Task: estimate the DFT (r2SCAN) result for the Frank partial of vacancy type in BAs (F-43m) (Burgers vector 1/3⟨111⟩, line along ⟨110⟩, fault plane (111), core structure: 5/7 ring, with every atom fourfold, dipole array with cores 14 Å apart) (remark: not checked against measurements).
Answer: lowest change in an atom's Voronoi volume from the bulk (at the B core) -16.2 % and highest change in an atom's Voronoi volume from the bulk (at the B core) 11.1 %

Q: What does DFT (r2SCAN) give for the negative Frank partial dislocation in GaP (F-43m, No. 216) (Burgers vector 1/3⟨111⟩, line along ⟨110⟩, fault plane (111), core structure: 5/7 ring, with every atom fourfold, dipole array with cores 16 Å apart) (remark: not checked against measurements)?
A: The lowest change in an atom's Voronoi volume from the bulk (at the Ga core) is -8.9 % and the highest change in an atom's Voronoi volume from the bulk (at the Ga core) is 11.6 %.